Crystal & Space group & Functional & Magnetic moment [μB/atom] \\
\hline
C6H14Mn2N2O10P2 & P21/c, No. 14 & r2SCAN+rVV10 & 0.00 \\
Ag3TiBr2F6 & C2/m, No. 12 & r2SCAN & 0.07 \\
Ba2Pb2Cu2TaO8Cl & P4/mmm, No. 123 & r2SCAN & 0.00 \\
MgCr5S8 & I-4m2 & r2SCAN & 1.14 \\
GdBi2O4Cl & P4/mmm, No. 123 & r2SCAN & 0.00 \\
BaCoGa4 & Pmma, No. 51 & r2SCAN & 0.00 \\
Y2Si & Pnma, No. 62 & r2SCAN & 0.61 \\
Zr2Mo3Co & P63/mmc, No. 194 & r2SCAN & 0.00 \\